We ran HSE06 on HgCd3GeTe6 (space group C2) and found that its magnetic moment per atom is 0.00 μB/atom. We ran r2SCAN on ScNiH6 (space group R-3m) and found that its magnetic moment per atom is 0.00 μB/atom. We ran r2SCAN on BeSeO4 (space group I-4) and found that its magnetic moment per atom is 0.00 μB/atom. When RbBaSnNbO6 (space group F-43m) is calculated with r2SCAN, the magnetic moment per atom is 0.00 μB/atom. When OF (space group C2/c) is calculated with r2SCAN+rVV10, the magnetic moment per atom is 0.00 μB/atom. When PbGe2O6 (space group P321) is calculated with r2SCAN, the magnetic moment per atom is 0.00 μB/atom. When CsTaB2O6 (space group Pmn21) is calculated with r2SCAN, the magnetic moment per atom is 0.00 μB/atom. We ran r2SCAN+rVV10 on In4As3Te (space group I-42m) and found that its magnetic moment per atom is 0.00 μB/atom.